First-principles data

CHCHO* dissociation into HCO* and CH* on Ir(111)
functional: harmonic transition-state theory on RPBE//rev-vdW-DF2
log10 of the forward rate constant in s⁻¹ (200 °C): 6.4
log10 of the forward rate constant in s⁻¹ (300 °C): 7.5
log10 of the forward rate constant in s⁻¹ (400 °C): 8.3
log10 of the backward rate constant in s⁻¹ (300 °C, per site at unit coverages): 3.3

N on O's site in amorphous In-Ga-Zn oxide (In:Ga:Zn = 2:1:1), at an O site originally bonded to Zn at 1.91 Å, Zn at 1.95 Å, In at 2.18 Å, In at 2.28 Å
functional: HSE06 hybrid DFT
remark: a learned potential made the glass; not checked against measurements, and a related check on crystals missed; one site in one model
transition level above valence band (+1/-1): 1.62 eV